First-principles data

Formula  Symmetry  Case  Method  Remark  Volume [Å³/atom]
InSbTe3  Cm  -  BEEF-vdW  doubtful: this method may have relaxed the cell to another structure than the given one  35
MnCo2Ge  Fm-3m  at 7.5 GPa  PET-OMat-S (machine-learned potential)  -  11